hydroxylated wz-ZnO(0001) (5.6 μ-OH nm⁻²), surface Zn atom (bonded to 3 O, and to S of the adsorbate; 1.3 Å below the adsorbate-free surface's top heavy atom) beside intact adsorbed EtSH, coverage = 0.92/nm2 by r2SCAN ΔSCF on r2SCAN+rVV10 geometries (remark: its lab check passed, but had no case like this; the slab has an unscreened polarization field; the slab's own field lowers the top's lines by roughly 0.2 eV against the substrate's; at best metastable, as a reacted form is lower; a bond of the surface opens) → Zn 2p3/2 CLS relative to the substrate component 0.42 eV, Zn 2p3/2 initial-state shift vs. the substrate line 0.49 eV